Computed values

1. In₆GaAlN₆As₂ (#8): rev-vdW-DF2 cell volume per atom 17 A^3/atom